DFT results

monoclinic hafnium oxide (space group P21/c, monoclinic), complex of an In-for-Hf substitution and a F-for-O substitution, charge +1, spin 1/2, on the O site with 3 Hf at a mean 2.08 Å, about C1 symmetry, nucleus: Hf with 7 O at 2.04 to 2.26 Å, 2.26 Å from the atom with the most spin by HSE06 (remark: the isotropic part lacks core polarization) -> ¹⁷⁷Hf principal hyperfine coupling constant (smallest in magnitude) -12.1 MHz, ¹⁷⁷Hf principal hyperfine coupling constant (middle by magnitude) -12.9 MHz, ¹⁷⁷Hf principal hyperfine coupling constant (largest in magnitude) -14.3 MHz
alpha-alumina (space group R-3c, rhombohedral), complex of a Si-for-Al substitution and a Hf-for-Al substitution, charge +1, spin 1/2, about C3 symmetry, nucleus: Hf with 6 O at 2.04 to 2.07 Å, part of the defect, 2.7 Å from the atom with the most spin by HSE06 (remark: this charge is never the stable one; the isotropic part lacks core polarization) -> ¹⁷⁷Hf principal hyperfine coupling constant (smallest in magnitude) -3.87 MHz, ¹⁷⁷Hf principal hyperfine coupling constant (middle by magnitude) -3.87 MHz, ¹⁷⁷Hf principal hyperfine coupling constant (largest in magnitude) 8.64 MHz